Computed values

subsurface interstitial O under the Co/Si-terminated CoSi2(110) surface, the most weakly bound atom of an adsorbed layer of 4.9 O atoms/nm² (4 per cell), with the others left on the surface, most stable site up to 2.15 Å deep by rev-vdW-DF2 (remark: a whole plane shifted sideways, so it may depend on the slab's size) -> signed vertical distance of O above the clean slab's top atoms -1.62 Å, distance from the oxygen atom to its nearest silicon neighbor 1.71 Å, distance from the oxygen atom to its nearest cobalt neighbor 1.91 Å, distance from O to its nearest O neighbor in the adlayer 2.85 Å, atoms-in-molecules (AIM) charge of oxygen -1.57 e